Calculated properties

compound, space group, case, functional, remark, result
wurtzite ZnO, P63mc, Si on Zn's site next to Sn on Zn's site, DFT-HSE06, Si_Zn–Sn_Zn(+4) may not be converged; shallow levels aren't counted, maximum stable charge 4 e
HfSiO4, "I41/amd, no. 141", silicon-site aluminum, DFT-HSE06, shallow levels aren't counted, maximum stable charge 1 e; lower limit of the stable charge-state range -1 e
GaN, -, gallium-site indium adjacent to gallium-site magnesium, DFT-HSE06, a level of In_Ga–Mg_Ga(0) may be missing; shallow levels aren't counted, maximum stable charge 0 e
MgO, -, magnesium-site sodium adjacent to a magnesium monovacancy, DFT-HSE06, shallow levels aren't counted, maximum stable charge 1 e; lower limit of the stable charge-state range -3 e